First-principles data

## Sn3PbO8 in Immm
PBEsol results
remark: doubtful: the cell and its end members may not have kept one structure
energy of mixing from PbO2 and SnO2 in the P42/mnm structure: 11.39 meV/atom